Task: estimate the LDA result for Ce-doped o-ZrO$_2$ (Pca2₁) at 6.25% of the cation sites, with the dopants layered in successive adjacent cation planes perpendicular to b (stress-free, Zr30Ce2O64 cell, single domain, axis 1 the long one and 3 along the polarization as counted from fluorite) (remark: not checked against measurements).
Answer: elastic modulus C44 84 GPa, elastic modulus C55 89 GPa and elastic modulus C66 123 GPa

Q: What does r2SCAN give for heavily In-doped Si$_3$Ge (P-4m2) with 2.08% substitution on the Si sublattice (7.5×10²⁰ cm⁻³) (ordered alloy, periodic array of neutral dopants, site beside 2 Si and 2 Ge, at the undoped r2SCAN lattice, site symmetry mm2, no spin-orbit coupling) (remark: the same calculation in HSE06 missed its lab check; another form is close in energy, and other methods may prefer it)?
A: The free-hole optical mass m$_{opt}$ is 0.360 m₀ and the intraband plasma frequency is 1.70 eV.

Task: estimate the HISS result for oxygen vacancy with incorporated sulfur near the interface between amorphous HfO$_2$ and the amorphous InGaZn$_4$O$_7$ beneath it (0.2 Å into the amorphous HfO2 from interface 1) (remark: one site in one model; the defect moves or rebonds away from this site; a lower structure may be missing; includes a wider rearrangement of the stack; not checked against measurements).
Answer: detachment energy of sulfur as a free atom, with the charge state staying at +2 0.71 eV, binding energy with respect to atomic S (positive = exothermic binding) at E$_F$ = E$_V$ of amorphous InGaZn$_4$O$_7$ 6.83 eV and E$_{bind}$ of S (isolated-atom reference, positive = stable against loss of the atom), E$_F$ at mid-gap of amorphous InGaZn$_4$O$_7$ 3.44 eV

Q: What does ωB97M-V//ωB97X-D3(BJ) give for the reaction IF$_2$⁺(g) → IF(g) + F⁺(g) (remark: not checked against measurements)?
A: The fragmentation energy at 0 K is 9.62 eV.

Task: estimate the PBEsol result for the beta-Ga$_2$O$_3$ (001) twin GB (remark: from thin grains and few k-points, so it can be tenths of an eV off; the two grains' band edges are offset, which narrows the gap).
Answer: highest filled level measured from the bulk valence band maximum -0.04 eV and E$_{LUL}$ − E$_{CBM}$,bulk 0.20 eV

Task: estimate the rev-vdW-DF2//r²SCAN+rVV10 result for the reaction Hf(OtBu)4 → C16H35HfO4* + H* (by C-H scission; Hf(OtBu)4 = tetrakis(tert-butoxo)hafnium) at a full inhibitor layer of bis(dimethylamino)dimethylsilane (bound by SiMe2(NMe2)2 → SiC4H12N* + C2H6N*; 1.3 per nm²) on clean W(110) surface (1.48 nm² cell) (remark: not checked against measurements; the inhibitors move aside, over an unknown barrier).
Answer: transition-state level, with the zero of energy at the separated reactants 0.94 eV, ΔE‡ (from the adsorbed state) 1.70 eV, ΔE$_{TS}$, inhibited minus uninhibited surface, each at its best site 3.16 eV and reaction energy from the separated reactants to the adsorbed products 0.13 eV

Q: What does r2SCAN give for an extra Mo atom in amorphous Zn2SiO4 (charge 0, mean over cells' lowest sites) (remark: a learned potential made the glass; charge or spin leaves the guest in some cells; an electronic state is unsure)?
A: The Bader charge of Mo is 1.84 e and the N↑ − N↓ is 3 μB.

Task: estimate the B2GP-PLYP-D3(BJ)//ωB97X-D3(BJ) result for gaseous BCl2(NMe2) (name: dichloro(dimethylamino)borane).
Answer: ionization energy without geometry relaxation 9.61 eV